## Ge substituting for Al at the (112)[1-10] symmetric tilt grain boundary in θ-CuAl2, one solute atom per 0.83 nm²
PBEsol results
remark: not checked against measurements
segregation energy from a substitutional site in bulk CuAl2 (negative if bound) (most stable site): 0.07 eV